First-principles data

Calculations on C₁₆H₁₂Ca₃N₂O₁₆ (space group P1̄) with r2SCAN+rVV10 yield a hole mass (at 14° from [110]) of 4.0 m_e, a hole mass (at 26° from [1−10]) of 12 m_e and a hole mass (at 15° from the normal to the ab plane) of 19 m_e.
Calculations on Cr₂NaRb₃O₈ (space group P3̄m1) with r2SCAN yield a hole mass (in the ab plane) of 8.9 m_e and a hole mass (along c) of 6.3 m_e.
With r2SCAN+rVV10, we obtain for C₁₈H₁₆Cl₂N₄Pd (space group P1̄) a hole mass (along [110]) of 4.4 m_e.
With r2SCAN, we obtain for HgLi₂P₄O₁₂ (space group P2₁/c) a hole mass (along b) of 11 m_e, a hole mass (at 20° from [101]) of 14 m_e and a hole mass (at 20° from [10−1]) of 18 m_e.
With r2SCAN+rVV10, we obtain for CuN₄H₁₂I₄ (space group C2/m) a hole mass (along b) of 2.4 m_e, a hole mass (at 12° from the normal to the bc plane) of 2.4 m_e and a hole mass (at 12° from c) of 5.2 m_e.
Calculations on SrAt₂ (space group P3̄m1) with r2SCAN+rVV10 yield a hole mass (in the ab plane) of 1.4 m_e and a hole mass (along c) of 0.37 m_e.
With r2SCAN+rVV10, we obtain for C₈H₁₂CdCl₂N₆O₆ (space group P1̄) a hole mass (at 4° from the normal to the ab plane) of 3.5 m_e and a hole mass (at 10° from [110]) of 17 m_e.
Calculations on Al₄InAgTe₈ (space group C2) with r2SCAN+rVV10 yield a hole mass (at 4° from the normal to the bc plane) of 0.48 m_e, a hole mass (along b) of 1.1 m_e and a hole mass (at 4° from c) of 3.1 m_e.
Calculations on TaLiTeO₆ (space group R3) with r2SCAN yield a hole mass (in the ab plane) of 4.9 m_e and a hole mass (along c) of 2.9 m_e.
With r2SCAN+rVV10, we obtain for Ag₃LuCl₆ (space group R3̄) a hole mass (in the ab plane) of 2.2 m_e and a hole mass (along c) of 4.7 m_e.
With r2SCAN, we obtain for SrCu2GeS4 (space group C2) a hole mass (at 4° from [10−1]) of 0.60 m_e, a hole mass (along b) of 1.2 m_e and a hole mass (at 22° from [101]) of 1.9 m_e.
Calculations on Sn2WF8 (space group C2/m) with r2SCAN+U+rVV10 yield a hole mass (at 7° from a) of 4.0 m_e, a hole mass (along b) of 7.5 m_e and a hole mass (at 7° from the normal to the ab plane) of 9.1 m_e.
Calculations on CrCaLi₂O₄ (space group I4̄2m) with r2SCAN+U yield a hole mass (in the ab plane) of 5.1 m_e and a hole mass (along c) of 26 m_e.
With r2SCAN+rVV10, we obtain for C₃₈H₂₈N₂O₈ (space group P1̄) a hole mass (at 15° from the normal to the ac plane) of 10 m_e and a hole mass (at 14° from a) of 28 m_e.
With r2SCAN+U, we obtain for FeCoF₄ (space group Pnc2) a hole mass (along a) of 18 m_e.
With r2SCAN+rVV10, we obtain for UCaRb₂Se₄ (space group P2/m) a hole mass (along b) of 0.59 m_e, a hole mass (at 14° from the normal to the bc plane) of 16 m_e and a hole mass (at 14° from c) of 40 m_e.
With r2SCAN+rVV10, we obtain for C₂H₅N₃S₂ (space group P2₁) a hole mass (along b) of 3.7 m_e, a hole mass (at 8° from the normal to the bc plane) of 4.5 m_e and a hole mass (at 8° from c) of 15 m_e.
With r2SCAN+rVV10, we obtain for As₂O₃ (space group P2₁) a hole mass (along b) of 1.3 m_e, a hole mass (at 21° from a) of 1.4 m_e and a hole mass (at 15° from [101]) of 5.6 m_e.
Calculations on Zr₂Pr₂O₅Se₂ (space group I4/mmm) with r2SCAN yield a hole mass (in the ab plane) of 0.42 m_e.
Calculations on benitoite-type MgKP₃O₉ with r2SCAN yield a hole mass (in the ab plane) of 7.9 m_e and a hole mass (along c) of 1.6 m_e.
With r2SCAN, we obtain for Tl3BS3 (space group P21/m) a hole mass (at 13° from c) of 0.44 m_e, a hole mass (along b) of 0.53 m_e and a hole mass (at 13° from the normal to the bc plane) of 2.3 m_e.
Calculations on ordered Hf₀.₅Zr₀.₅O₂ (space group P1̄) with r2SCAN yield a hole mass (at 2° from b) of 1.5 m_e, a hole mass (at 3° from c) of 2.2 m_e and a hole mass (at 2° from the normal to the bc plane) of 17 m_e.
Calculations on ScPrO₃ (space group Pnma) with r2SCAN yield a hole mass (along a) of 2.1 m_e, a hole mass (along b) of 2.5 m_e and a hole mass (along c) of 2.8 m_e.
With r2SCAN+U, we obtain for Ag2PdCr2O6 (space group C2/m) a hole mass (along a) of 2.0 m_e, a hole mass (along b) of 3.2 m_e and a hole mass (normal to the ab plane) of 7.6 m_e.
Calculations on Np₂NaK₃O₉ (space group P3̄m1) with r2SCAN yield a hole mass (in the ab plane) of 5.4 m_e and a hole mass (along c) of 1.9 m_e.
Calculations on KCuCl2F (space group I4/mcm) with r2SCAN yield a hole mass (in the ab plane) of 0.76 m_e and a hole mass (along c) of 6.7 m_e.
Calculations on Be₂Pr₂GeO₇ (space group P4̄2₁m) with r2SCAN yield a hole mass (in the ab plane) of 7.3 m_e and a hole mass (along c) of 9.4 m_e.
Calculations on PuAg₂Rb₂Se₄ (space group C2/m) with r2SCAN+rVV10 yield a hole mass (along b) of 0.44 m_e and a hole mass (along a) of 4.3 m_e.
With r2SCAN, we obtain for La3YO6 (space group R-3) a hole mass (in the ab plane) of 6.2 m_e and a hole mass (along c) of 16 m_e.
Calculations on Sr₃Na₄As₄ (space group Immm) with r2SCAN+rVV10 yield a hole mass (along b) of 0.25 m_e, a hole mass (along a) of 0.73 m_e and a hole mass (along c) of 1.9 m_e.
With r2SCAN+rVV10, we obtain for YCeBr₃ (space group C2/m) a hole mass (along b) of 1.6 m_e, a hole mass (at 2° from a) of 3.9 m_e and a hole mass (at 2° from the normal to the ab plane) of 38 m_e.
Calculations on brushite (CaHPO₄·2H₂O) with r2SCAN+rVV10 yield a hole mass (at 13° from c) of 5.0 m_e and a hole mass (at 13° from the normal to the bc plane) of 20 m_e.